Relaxed structures from a DFT study of these cases:
- a 2-atom Sn cluster on bare β-Si3N4(0001)
- a single Sn adatom on bare β-Si3N4(0001)
- a 3-atom Sn cluster on bare β-Si3N4(0001)
- a 4-atom Sn cluster on bare β-Si3N4(0001)
- a 5-atom Sn cluster on bare β-Si3N4(0001)
- a 6-atom Sn cluster on bare β-Si3N4(0001)

They can include metastable forms and reference structures, such as a clean host or a free molecule. Learned potentials proposed many of the starting structures, and made any amorphous part.

A slab (H18N60Si45Sn3), relaxed in rev-vdW-DF2 with the first 60 atoms held:
126
Lattice="13.1581 0 0 -6.5791 11.3953 0 0 0 25.8" pbc="T T F"
H 10.907 0.976 2
H 6.859 1.36 2
H 1.971 1.461 2
H 4.328 4.775 2
H 0.28 5.159 2
H 8.55 5.26 2
H -2.251 8.573 2
H 6.859 8.957 2
H 1.971 9.058 2
H 4.547 1.866 2.36
H -0.658 2.726 2.36
H 9.269 3.005 2.36
H -2.032 5.664 2.36
H 5.922 6.525 2.36
H 2.69 6.803 2.36
H 4.547 9.463 2.36
H -0.657 10.323 2.36
H -3.889 10.601 2.36
N 8.772 0 3.197
Si 10.487 0.212 3.197
Si 7.731 1.379 3.197
Si 1.52 2.207 3.197
N -0.204 2.392 3.197
N 4.609 2.426 3.197
N 8.752 2.779 3.197
N 2.193 3.798 3.197
Si 3.908 4.011 3.197
Si 1.152 5.177 3.197
Si 8.099 6.006 3.197
N -1.97 6.225 3.197
N 6.376 6.19 3.197
N 2.173 6.577 3.197
N -4.386 7.597 3.197
Si -2.672 7.809 3.197
Si 7.731 8.975 3.197
Si 1.52 9.804 3.197
N -0.204 9.989 3.197
N 4.609 10.023 3.197
N -4.406 10.375 3.197
N 4.386 0 4.649
N 10.985 1.02 4.649
N 1.97 1.372 4.649
N 6.782 1.406 4.649
Si 5.059 1.591 4.649
Si -1.152 2.42 4.649
Si 9.251 3.586 4.649
N -2.193 3.798 4.649
N 4.406 4.818 4.649
N 0.203 5.205 4.649
N 8.549 5.171 4.649
Si -1.52 5.39 4.649
Si 5.427 6.218 4.649
Si 2.672 7.384 4.649
N 4.386 7.597 4.649
N -2.173 8.617 4.649
N 1.97 8.969 4.649
N 6.782 9.003 4.649
Si 5.059 9.188 4.649
Si -1.152 10.017 4.649
Si -3.908 11.183 4.649
Si 10.502 0.188 6.087
Si 7.738 1.383 6.079
Si 1.505 2.201 6.09
N -0.231 2.355 6.128
N 4.654 2.413 6.123
N 8.753 2.795 6.121
N 2.197 3.795 6.134
Si 3.94 3.989 6.125
Si 1.16 5.171 6.078
Si 8.087 6.01 6.113
N -1.922 6.204 6.136
N 6.357 6.196 6.116
N 2.161 6.59 6.095
N -4.368 7.604 6.133
Si -2.636 7.793 6.099
Si 7.756 8.999 6.081
Si 1.481 9.799 6.112
N -0.233 9.968 6.122
N 4.659 10.008 6.134
N -4.421 10.422 6.126
N 2.204 11.392 6.136
N 6.808 1.328 7.546
Si 2.636 7.414 7.544
N 10.939 0.988 7.594
N 2.048 1.442 7.561
Si 9.241 3.625 7.599
N 10.967 3.774 7.649
N 4.346 4.835 7.574
N 0.251 5.149 7.576
N 8.582 5.221 7.563
Si 5.428 6.183 7.61
N -2.213 8.625 7.575
N 6.819 8.918 7.568
N 2.009 9.016 7.554
Si 5.105 9.171 7.627
N -2.18 11.391 7.621
Si 5.052 1.601 7.672
Si -1.137 2.388 7.672
Si -1.498 5.377 7.669
N 4.373 7.593 7.699
Si -1.119 10.02 7.688
Si -3.894 11.205 7.66
Si 7.898 1.366 8.826
Si 1.395 2.373 8.83
Si 1.405 5.208 8.829
Si -2.682 7.596 8.85
Si -5.157 9.036 8.807
Si 3.841 11.362 8.848
N 6.4 6.164 9.022
N 2.179 6.641 9.019
N -0.206 2.373 9.079
N 4.7 2.43 9.077
N 8.684 2.814 9.056
Si 4.074 3.963 9.117
Si 8.104 5.931 9.117
N -1.942 6.173 9.099
Si 1.433 9.685 9.114
N 4.586 9.915 9.1
N -0.189 9.972 9.081
N -4.411 10.438 9.074
N 2.232 3.803 9.325
N -4.352 7.604 9.299
N 2.203 11.387 9.335
Sn 3.363 8.129 10.353
Sn 5.452 5.457 10.822
Sn 8.716 4.069 10.907

A slab (H18N60Si45Sn4), relaxed in r2SCAN+rVV10 with the first 60 atoms held:
127
Lattice="13.1581 0 0 -6.5791 11.3953 0 0 0 25.8" pbc="T T F"
H 10.907 0.976 2
H 6.859 1.36 2
H 1.971 1.461 2
H 4.328 4.775 2
H 0.28 5.159 2
H 8.55 5.26 2
H -2.251 8.573 2
H 6.859 8.957 2
H 1.971 9.058 2
H 4.547 1.866 2.36
H -0.658 2.726 2.36
H 9.269 3.005 2.36
H -2.032 5.664 2.36
H 5.922 6.525 2.36
H 2.69 6.803 2.36
H 4.547 9.463 2.36
H -0.657 10.323 2.36
H -3.889 10.601 2.36
N 8.772 0 3.197
Si 10.487 0.212 3.197
Si 7.731 1.379 3.197
Si 1.52 2.207 3.197
N -0.204 2.392 3.197
N 4.609 2.426 3.197
N 8.752 2.779 3.197
N 2.193 3.798 3.197
Si 3.908 4.011 3.197
Si 1.152 5.177 3.197
Si 8.099 6.006 3.197
N -1.97 6.225 3.197
N 6.376 6.19 3.197
N 2.173 6.577 3.197
N -4.386 7.597 3.197
Si -2.672 7.809 3.197
Si 7.731 8.975 3.197
Si 1.52 9.804 3.197
N -0.204 9.989 3.197
N 4.609 10.023 3.197
N -4.406 10.375 3.197
N 4.386 0 4.649
N 10.985 1.02 4.649
N 1.97 1.372 4.649
N 6.782 1.406 4.649
Si 5.059 1.591 4.649
Si -1.152 2.42 4.649
Si 9.251 3.586 4.649
N -2.193 3.798 4.649
N 4.406 4.818 4.649
N 0.203 5.205 4.649
N 8.549 5.171 4.649
Si -1.52 5.39 4.649
Si 5.427 6.218 4.649
Si 2.672 7.384 4.649
N 4.386 7.597 4.649
N -2.173 8.617 4.649
N 1.97 8.969 4.649
N 6.782 9.003 4.649
Si 5.059 9.188 4.649
Si -1.152 10.017 4.649
Si -3.908 11.183 4.649
N 8.774 0.009 6.114
Si 10.502 0.171 6.094
Si 7.75 1.393 6.07
Si 1.521 2.216 6.062
N -0.203 2.384 6.079
N 4.654 2.423 6.116
N 8.743 2.824 6.118
N 2.196 3.798 6.12
Si 3.921 3.995 6.075
Si 1.162 5.204 6.102
Si 8.066 6.02 6.067
N -1.964 6.208 6.104
N 6.343 6.154 6.116
N 2.175 6.598 6.107
N 8.759 7.608 6.122
Si -2.669 7.801 6.103
Si 7.732 9.013 6.083
Si 1.505 9.805 6.1
N -0.221 9.989 6.105
N 4.644 10.002 6.115
N -4.415 10.424 6.121
N 10.945 1.016 7.525
N 1.995 1.436 7.548
Si -1.158 2.364 7.514
N 4.297 4.85 7.545
N 0.228 5.168 7.546
N 8.609 5.244 7.544
N -2.23 8.625 7.543
N 2.005 9.013 7.528
N 4.406 0.013 7.619
N 6.835 1.389 7.565
Si 5.09 1.604 7.647
Si 9.245 3.634 7.599
Si -1.489 5.403 7.581
Si 5.403 6.209 7.643
Si 2.664 7.413 7.588
N 4.381 7.6 7.635
N 6.798 8.948 7.554
Si -1.16 10 7.589
Si -3.897 11.206 7.643
N -2.175 3.785 7.674
Si 5.05 9.209 7.669
Si 8.016 1.407 8.772
Si 1.359 2.396 8.783
Si 3.821 3.787 8.774
Si 7.918 6.215 8.766
Si -5.216 9.071 8.8
Si 10.577 0.165 9.046
N -0.256 2.37 8.975
N 4.621 2.422 9.037
N 8.862 2.797 9.044
N 6.341 6.139 9.034
N -1.952 6.25 8.985
N 2.098 6.636 9.024
N -0.177 9.886 9
N -4.396 10.431 9.049
Si 1.07 5.271 9.093
Si -2.607 7.831 9.066
Si 1.556 9.752 9.056
N 4.629 10.043 9.055
N 8.791 0.005 9.236
N 2.169 3.813 9.263
N -4.399 7.622 9.251
Sn 10.978 2.631 10.25
Sn -0.961 5.602 10.792
Sn 2.202 7.874 10.793
Sn -1.053 9.103 10.771

A slab (H18N60Si45Sn4), relaxed in r2SCAN+rVV10 with the first 60 atoms held:
127
Lattice="13.1581 0 0 -6.5791 11.3953 0 0 0 25.8" pbc="T T F"
H 10.907 0.976 2
H 6.859 1.36 2
H 1.971 1.461 2
H 4.328 4.775 2
H 0.28 5.159 2
H 8.55 5.26 2
H -2.251 8.573 2
H 6.859 8.957 2
H 1.971 9.058 2
H 4.547 1.866 2.36
H -0.658 2.726 2.36
H 9.269 3.005 2.36
H -2.032 5.664 2.36
H 5.922 6.525 2.36
H 2.69 6.803 2.36
H 4.547 9.463 2.36
H -0.657 10.323 2.36
H -3.889 10.601 2.36
N 8.772 0 3.197
Si 10.487 0.212 3.197
Si 7.731 1.379 3.197
Si 1.52 2.207 3.197
N -0.204 2.392 3.197
N 4.609 2.426 3.197
N 8.752 2.779 3.197
N 2.193 3.798 3.197
Si 3.908 4.011 3.197
Si 1.152 5.177 3.197
Si 8.099 6.006 3.197
N -1.97 6.225 3.197
N 6.376 6.19 3.197
N 2.173 6.577 3.197
N -4.386 7.597 3.197
Si -2.672 7.809 3.197
Si 7.731 8.975 3.197
Si 1.52 9.804 3.197
N -0.204 9.989 3.197
N 4.609 10.023 3.197
N -4.406 10.375 3.197
N 4.386 0 4.649
N 10.985 1.02 4.649
N 1.97 1.372 4.649
N 6.782 1.406 4.649
Si 5.059 1.591 4.649
Si -1.152 2.42 4.649
Si 9.251 3.586 4.649
N -2.193 3.798 4.649
N 4.406 4.818 4.649
N 0.203 5.205 4.649
N 8.549 5.171 4.649
Si -1.52 5.39 4.649
Si 5.427 6.218 4.649
Si 2.672 7.384 4.649
N 4.386 7.597 4.649
N -2.173 8.617 4.649
N 1.97 8.969 4.649
N 6.782 9.003 4.649
Si 5.059 9.188 4.649
Si -1.152 10.017 4.649
Si -3.908 11.183 4.649
Si 10.493 0.198 6.099
Si 7.759 1.413 6.094
Si 1.492 2.203 6.102
N -0.222 2.382 6.106
N 4.616 2.431 6.08
N 8.753 2.82 6.115
N 2.192 3.801 6.12
Si 3.899 4.007 6.063
Si 1.159 5.198 6.075
Si 8.065 5.989 6.083
N -1.923 6.215 6.116
N 6.338 6.158 6.121
N 2.155 6.617 6.116
N 8.769 7.58 6.123
Si -2.667 7.775 6.067
Si 7.736 8.983 6.104
Si 1.497 9.814 6.07
N -0.239 9.96 6.118
N 4.617 10.008 6.106
N -4.395 10.389 6.104
N 2.184 11.393 6.112
N 10.93 1.028 7.526
N 1.987 1.412 7.547
N 6.808 1.379 7.527
Si 5.111 1.615 7.515
N 4.336 4.809 7.549
N 0.23 5.096 7.545
N -2.265 8.631 7.545
N 6.803 8.952 7.544
Si -1.172 2.398 7.586
N 10.965 3.792 7.63
N 8.586 5.21 7.554
Si -1.5 5.373 7.641
Si 5.4 6.216 7.644
Si 2.644 7.405 7.648
N 4.364 7.608 7.62
N 1.958 9.024 7.564
Si 5.077 9.19 7.591
Si -1.19 9.988 7.6
Si -3.935 11.203 7.582
N 4.39 0.023 7.671
Si 9.239 3.568 7.668
Si 3.821 3.777 8.782
Si 1.387 5.216 8.775
Si 7.91 6.142 8.8
Si -2.765 7.547 8.766
Si 1.352 10.038 8.771
Si 7.732 1.482 9.045
N -0.221 2.306 9.024
N 4.653 2.392 8.976
N -1.918 6.213 9.034
N 6.321 6.171 9.05
N 2.167 6.593 9.038
N -0.274 10.074 9.046
N 4.683 10.098 9
N -4.433 10.377 8.985
Si 10.515 0.269 9.055
Si 1.473 2.09 9.095
N 8.737 2.785 9.058
Si 7.678 9.023 9.069
N 8.758 0.015 9.234
N 2.189 3.772 9.263
N 8.755 7.574 9.251
Sn 5.39 0.597 10.253
Sn 2.21 0.165 10.789
Sn 11.751 1.842 10.776
Sn 5.8 9.739 10.774

A slab (H18N60Si45Sn4), relaxed in r2SCAN+rVV10 with the first 60 atoms held:
127
Lattice="13.1581 0 0 -6.5791 11.3953 0 0 0 25.8" pbc="T T F"
H 10.907 0.976 2
H 6.859 1.36 2
H 1.971 1.461 2
H 4.328 4.775 2
H 0.28 5.159 2
H 8.55 5.26 2
H -2.251 8.573 2
H 6.859 8.957 2
H 1.971 9.058 2
H 4.547 1.866 2.36
H -0.658 2.726 2.36
H 9.269 3.005 2.36
H -2.032 5.664 2.36
H 5.922 6.525 2.36
H 2.69 6.803 2.36
H 4.547 9.463 2.36
H -0.657 10.323 2.36
H -3.889 10.601 2.36
N 8.772 0 3.197
Si 10.487 0.212 3.197
Si 7.731 1.379 3.197
Si 1.52 2.207 3.197
N -0.204 2.392 3.197
N 4.609 2.426 3.197
N 8.752 2.779 3.197
N 2.193 3.798 3.197
Si 3.908 4.011 3.197
Si 1.152 5.177 3.197
Si 8.099 6.006 3.197
N -1.97 6.225 3.197
N 6.376 6.19 3.197
N 2.173 6.577 3.197
N -4.386 7.597 3.197
Si -2.672 7.809 3.197
Si 7.731 8.975 3.197
Si 1.52 9.804 3.197
N -0.204 9.989 3.197
N 4.609 10.023 3.197
N -4.406 10.375 3.197
N 4.386 0 4.649
N 10.985 1.02 4.649
N 1.97 1.372 4.649
N 6.782 1.406 4.649
Si 5.059 1.591 4.649
Si -1.152 2.42 4.649
Si 9.251 3.586 4.649
N -2.193 3.798 4.649
N 4.406 4.818 4.649
N 0.203 5.205 4.649
N 8.549 5.171 4.649
Si -1.52 5.39 4.649
Si 5.427 6.218 4.649
Si 2.672 7.384 4.649
N 4.386 7.597 4.649
N -2.173 8.617 4.649
N 1.97 8.969 4.649
N 6.782 9.003 4.649
Si 5.059 9.188 4.649
Si -1.152 10.017 4.649
Si -3.908 11.183 4.649
Si 10.492 0.189 6.07
Si 7.737 1.398 6.098
Si 1.496 2.215 6.07
N -0.229 2.357 6.111
N 4.626 2.415 6.107
N 8.754 2.799 6.107
N 2.19 3.809 6.12
Si 3.921 3.995 6.098
Si 1.167 5.208 6.073
Si 8.078 6.002 6.098
N -1.926 6.212 6.116
N 6.357 6.181 6.107
N 2.162 6.622 6.116
N -4.376 7.594 6.12
Si -2.653 7.781 6.073
Si 7.749 8.992 6.07
Si 1.485 9.802 6.073
N -0.237 9.957 6.116
N 4.652 10.018 6.111
N -4.423 10.416 6.111
N 2.185 11.388 6.12
N 10.885 1.04 7.539
N 2.037 1.449 7.539
N 6.804 1.382 7.547
N 4.374 4.812 7.547
N 8.559 5.202 7.547
N 6.815 8.907 7.539
Si 5.066 1.566 7.579
Si -1.165 2.393 7.633
Si 9.268 3.604 7.578
N -2.181 3.796 7.597
N 0.239 5.148 7.55
Si -1.493 5.379 7.636
Si 5.403 6.225 7.579
Si 2.666 7.413 7.636
N 4.382 7.608 7.597
N -2.241 8.614 7.55
N 2.001 9.029 7.55
Si 5.089 9.19 7.633
Si -1.175 9.998 7.636
Si -3.924 11.208 7.633
N -2.201 11.386 7.598
Si 1.342 2.389 8.768
Si 1.388 5.251 8.794
Si -2.726 7.568 8.794
Si -5.182 9.038 8.768
Si 1.337 9.972 8.794
Si 3.839 11.364 8.768
Si 7.717 1.443 9.036
N -0.239 2.364 9.032
N 4.608 2.413 9.003
N 8.764 2.784 9.003
Si 3.97 3.991 9.036
Si 8.05 5.961 9.036
N -1.956 6.18 9.046
N 6.365 6.198 9.004
N 2.204 6.612 9.046
N -0.249 9.999 9.046
N 4.651 10.007 9.032
N -4.413 10.421 9.032
N 2.191 3.801 9.252
N -4.383 7.597 9.252
N 2.191 11.393 9.252
Sn 5.78 1.871 10.707
Sn 8.652 4.071 10.707
Sn 5.308 5.455 10.707
Sn 6.58 3.799 12.75

A slab (H18N60Si45Sn4), relaxed in PBEsol with the first 60 atoms held:
127
Lattice="13.1581 0 0 -6.5791 11.3953 0 0 0 25.8" pbc="T T F"
H 10.907 0.976 2
H 6.859 1.36 2
H 1.971 1.461 2
H 4.328 4.775 2
H 0.28 5.159 2
H 8.55 5.26 2
H -2.251 8.573 2
H 6.859 8.957 2
H 1.971 9.058 2
H 4.547 1.866 2.36
H -0.658 2.726 2.36
H 9.269 3.005 2.36
H -2.032 5.664 2.36
H 5.922 6.525 2.36
H 2.69 6.803 2.36
H 4.547 9.463 2.36
H -0.657 10.323 2.36
H -3.889 10.601 2.36
N 8.772 0 3.197
Si 10.487 0.212 3.197
Si 7.731 1.379 3.197
Si 1.52 2.207 3.197
N -0.204 2.392 3.197
N 4.609 2.426 3.197
N 8.752 2.779 3.197
N 2.193 3.798 3.197
Si 3.908 4.011 3.197
Si 1.152 5.177 3.197
Si 8.099 6.006 3.197
N -1.97 6.225 3.197
N 6.376 6.19 3.197
N 2.173 6.577 3.197
N -4.386 7.597 3.197
Si -2.672 7.809 3.197
Si 7.731 8.975 3.197
Si 1.52 9.804 3.197
N -0.204 9.989 3.197
N 4.609 10.023 3.197
N -4.406 10.375 3.197
N 4.386 0 4.649
N 10.985 1.02 4.649
N 1.97 1.372 4.649
N 6.782 1.406 4.649
Si 5.059 1.591 4.649
Si -1.152 2.42 4.649
Si 9.251 3.586 4.649
N -2.193 3.798 4.649
N 4.406 4.818 4.649
N 0.203 5.205 4.649
N 8.549 5.171 4.649
Si -1.52 5.39 4.649
Si 5.427 6.218 4.649
Si 2.672 7.384 4.649
N 4.386 7.597 4.649
N -2.173 8.617 4.649
N 1.97 8.969 4.649
N 6.782 9.003 4.649
Si 5.059 9.188 4.649
Si -1.152 10.017 4.649
Si -3.908 11.183 4.649
N 8.775 0.008 6.123
Si 10.503 0.175 6.102
Si 7.746 1.39 6.077
Si 1.525 2.214 6.071
N -0.202 2.383 6.085
N 4.654 2.425 6.122
N 8.742 2.823 6.123
N 2.196 3.799 6.135
Si 3.923 4 6.083
Si 1.157 5.202 6.11
Si 8.07 6.018 6.074
N -1.966 6.208 6.111
N 6.344 6.153 6.121
N 2.172 6.599 6.114
N 8.759 7.609 6.136
Si -2.667 7.806 6.113
Si 7.728 9.012 6.092
Si 1.509 9.801 6.109
N -0.219 9.987 6.111
N 4.645 10.004 6.12
N -4.416 10.424 6.126
N 10.942 1.022 7.537
Si -1.151 2.367 7.531
N 2.016 9.014 7.542
N 4.408 0.015 7.631
N 2.004 1.431 7.557
N 6.829 1.379 7.571
Si 9.238 3.624 7.612
N 4.296 4.863 7.553
N 0.222 5.158 7.557
N 8.616 5.243 7.553
Si -1.497 5.407 7.599
Si 2.666 7.406 7.605
N 4.382 7.603 7.643
N -2.231 8.634 7.558
N 6.79 8.947 7.563
Si -1.15 10.005 7.605
Si 5.084 1.611 7.658
N -2.179 3.782 7.706
Si 5.412 6.218 7.651
Si 5.039 9.217 7.683
Si -3.894 11.195 7.654
Si 8.019 1.396 8.777
Si 1.37 2.402 8.791
Si 3.822 3.79 8.783
Si 7.919 6.224 8.772
Si -5.218 9.068 8.812
N -0.251 2.373 8.999
N -1.954 6.258 9.006
N 2.094 6.631 9.045
N -0.168 9.884 9.022
Si 10.584 0.179 9.07
N 4.631 2.424 9.064
N 8.845 2.803 9.068
Si 1.057 5.263 9.113
N 6.336 6.156 9.06
Si -2.607 7.846 9.09
Si 1.574 9.745 9.08
N 4.627 10.043 9.082
N -4.383 10.427 9.075
N 8.798 0.003 9.274
N 2.174 3.818 9.297
N -4.396 7.624 9.286
Sn 10.965 2.671 10.247
Sn -0.953 5.628 10.813
Sn 2.091 7.846 10.834
Sn -1.019 9.065 10.794

A slab (H18N60Si45Sn4), relaxed in rev-vdW-DF2 with the first 60 atoms held:
127
Lattice="13.1581 0 0 -6.5791 11.3953 0 0 0 25.8" pbc="T T F"
H 10.907 0.976 2
H 6.859 1.36 2
H 1.971 1.461 2
H 4.328 4.775 2
H 0.28 5.159 2
H 8.55 5.26 2
H -2.251 8.573 2
H 6.859 8.957 2
H 1.971 9.058 2
H 4.547 1.866 2.36
H -0.658 2.726 2.36
H 9.269 3.005 2.36
H -2.032 5.664 2.36
H 5.922 6.525 2.36
H 2.69 6.803 2.36
H 4.547 9.463 2.36
H -0.657 10.323 2.36
H -3.889 10.601 2.36
N 8.772 0 3.197
Si 10.487 0.212 3.197
Si 7.731 1.379 3.197
Si 1.52 2.207 3.197
N -0.204 2.392 3.197
N 4.609 2.426 3.197
N 8.752 2.779 3.197
N 2.193 3.798 3.197
Si 3.908 4.011 3.197
Si 1.152 5.177 3.197
Si 8.099 6.006 3.197
N -1.97 6.225 3.197
N 6.376 6.19 3.197
N 2.173 6.577 3.197
N -4.386 7.597 3.197
Si -2.672 7.809 3.197
Si 7.731 8.975 3.197
Si 1.52 9.804 3.197
N -0.204 9.989 3.197
N 4.609 10.023 3.197
N -4.406 10.375 3.197
N 4.386 0 4.649
N 10.985 1.02 4.649
N 1.97 1.372 4.649
N 6.782 1.406 4.649
Si 5.059 1.591 4.649
Si -1.152 2.42 4.649
Si 9.251 3.586 4.649
N -2.193 3.798 4.649
N 4.406 4.818 4.649
N 0.203 5.205 4.649
N 8.549 5.171 4.649
Si -1.52 5.39 4.649
Si 5.427 6.218 4.649
Si 2.672 7.384 4.649
N 4.386 7.597 4.649
N -2.173 8.617 4.649
N 1.97 8.969 4.649
N 6.782 9.003 4.649
Si 5.059 9.188 4.649
Si -1.152 10.017 4.649
Si -3.908 11.183 4.649
N 8.774 0.009 6.128
Si 10.501 0.178 6.109
Si 7.745 1.395 6.084
Si 1.522 2.21 6.081
N -0.207 2.377 6.096
N 4.648 2.417 6.126
N 8.754 2.82 6.131
N 2.193 3.797 6.138
Si 3.921 3.994 6.086
Si 1.152 5.2 6.124
Si 8.073 6.019 6.08
N -1.961 6.203 6.121
N 6.345 6.16 6.125
N 2.179 6.589 6.101
N 8.759 7.613 6.141
Si -2.66 7.803 6.12
Si 7.732 9.019 6.097
Si 1.502 9.799 6.114
N -0.224 9.994 6.118
N 4.639 10 6.125
N -4.416 10.432 6.136
N 1.98 8.998 7.545
N 4.408 0.013 7.644
N 10.979 0.969 7.572
N 1.996 1.442 7.578
N 6.828 1.401 7.581
Si -1.146 2.353 7.553
Si 9.252 3.629 7.622
N 4.317 4.839 7.556
N 0.248 5.201 7.599
N 8.604 5.24 7.565
Si -1.479 5.41 7.62
Si 2.648 7.391 7.586
N 4.383 7.599 7.648
N -2.227 8.622 7.568
N 6.793 8.982 7.581
Si -1.149 9.994 7.621
Si 5.083 1.612 7.668
N -2.165 3.778 7.693
Si 5.412 6.197 7.655
Si 5.044 9.201 7.663
Si -3.896 11.21 7.67
Si 8.001 1.411 8.807
Si 1.377 2.415 8.833
Si 3.831 3.809 8.825
Si 7.92 6.207 8.806
Si -5.216 9.07 8.844
N -0.25 2.369 9.025
N -1.965 6.245 9.034
Si 10.555 0.165 9.112
N 4.614 2.417 9.08
N 8.865 2.802 9.084
N 6.328 6.161 9.074
N 2.234 6.634 9.058
Si -2.591 7.853 9.124
Si 1.539 9.718 9.117
N -0.191 9.888 9.056
N 4.532 9.954 9.111
N -4.378 10.434 9.099
Si 1.113 5.356 9.165
N 8.773 0.004 9.265
N 2.179 3.838 9.331
N 8.755 7.62 9.296
Sn 10.985 2.633 10.327
Sn 3.264 8.215 10.49
Sn -0.966 5.667 10.863
Sn -1.226 9.32 10.861

A slab (H18N60Si45Sn4), relaxed in PBEsol with the first 60 atoms held:
127
Lattice="13.1581 0 0 -6.5791 11.3953 0 0 0 25.8" pbc="T T F"
H 10.907 0.976 2
H 6.859 1.36 2
H 1.971 1.461 2
H 4.328 4.775 2
H 0.28 5.159 2
H 8.55 5.26 2
H -2.251 8.573 2
H 6.859 8.957 2
H 1.971 9.058 2
H 4.547 1.866 2.36
H -0.658 2.726 2.36
H 9.269 3.005 2.36
H -2.032 5.664 2.36
H 5.922 6.525 2.36
H 2.69 6.803 2.36
H 4.547 9.463 2.36
H -0.657 10.323 2.36
H -3.889 10.601 2.36
N 8.772 0 3.197
Si 10.487 0.212 3.197
Si 7.731 1.379 3.197
Si 1.52 2.207 3.197
N -0.204 2.392 3.197
N 4.609 2.426 3.197
N 8.752 2.779 3.197
N 2.193 3.798 3.197
Si 3.908 4.011 3.197
Si 1.152 5.177 3.197
Si 8.099 6.006 3.197
N -1.97 6.225 3.197
N 6.376 6.19 3.197
N 2.173 6.577 3.197
N -4.386 7.597 3.197
Si -2.672 7.809 3.197
Si 7.731 8.975 3.197
Si 1.52 9.804 3.197
N -0.204 9.989 3.197
N 4.609 10.023 3.197
N -4.406 10.375 3.197
N 4.386 0 4.649
N 10.985 1.02 4.649
N 1.97 1.372 4.649
N 6.782 1.406 4.649
Si 5.059 1.591 4.649
Si -1.152 2.42 4.649
Si 9.251 3.586 4.649
N -2.193 3.798 4.649
N 4.406 4.818 4.649
N 0.203 5.205 4.649
N 8.549 5.171 4.649
Si -1.52 5.39 4.649
Si 5.427 6.218 4.649
Si 2.672 7.384 4.649
N 4.386 7.597 4.649
N -2.173 8.617 4.649
N 1.97 8.969 4.649
N 6.782 9.003 4.649
Si 5.059 9.188 4.649
Si -1.152 10.017 4.649
Si -3.908 11.183 4.649
Si 10.49 0.193 6.077
Si 7.731 1.397 6.107
Si 1.501 2.214 6.077
N -0.227 2.357 6.116
N 4.626 2.417 6.114
N 8.752 2.799 6.114
N 2.191 3.81 6.133
Si 3.923 4.001 6.107
Si 1.163 5.207 6.081
Si 8.083 5.997 6.107
N -1.925 6.213 6.123
N 6.358 6.18 6.114
N 2.161 6.622 6.123
N -4.375 7.593 6.133
Si -2.652 7.785 6.081
Si 7.745 8.988 6.077
Si 1.488 9.799 6.081
N -0.236 9.956 6.123
N 4.651 10.021 6.116
N -4.425 10.414 6.116
N 2.184 11.388 6.133
N 10.883 1.05 7.547
N 2.046 1.446 7.547
N 6.808 8.9 7.547
N 6.799 1.38 7.561
Si 5.057 1.57 7.592
Si -1.155 2.397 7.642
Si 9.27 3.595 7.592
N -2.179 3.796 7.605
N 4.375 4.817 7.561
N 0.234 5.147 7.56
N 8.563 5.198 7.561
Si -1.5 5.384 7.647
Si 5.41 6.231 7.592
Si 2.666 7.404 7.647
N 4.381 7.611 7.606
N -2.239 8.62 7.561
N 2.005 9.025 7.56
Si 5.081 9.197 7.643
Si -1.166 10.002 7.647
Si -3.926 11.197 7.643
N -2.202 11.384 7.606
Si 1.347 2.392 8.776
Si 1.39 5.248 8.805
Si -2.73 7.568 8.805
Si -5.181 9.033 8.776
Si 1.339 9.976 8.805
Si 3.834 11.366 8.776
N 4.596 2.411 9.026
N 8.772 2.775 9.025
N 6.369 6.21 9.026
Si 7.707 1.438 9.058
N -0.241 2.366 9.058
Si 3.971 4.002 9.058
Si 8.059 5.955 9.058
N -1.963 6.171 9.074
N 2.216 6.61 9.074
N -0.253 10.01 9.074
N 4.65 10.004 9.058
N -4.41 10.421 9.058
N 8.769 -0.001 9.288
N 2.193 3.801 9.288
N -4.384 7.595 9.288
Sn 5.777 1.884 10.728
Sn 8.641 4.062 10.728
Sn 5.321 5.45 10.728
Sn 6.58 3.799 12.774
